At the ωB97X-D3(BJ) level, gaseous TiClBr2⁺ (singlet, cation of: dibromochlorotitanium) shows a Ti-Cl distance of 2.098 Å, a Ti-Br distance (center to ligand) of 2.237 Å, a Br-Ti-Br angle of 112 degrees, a smallest Br-Ti-Cl angle of 112 degrees and a largest Br-Ti-Cl angle of 113 degrees.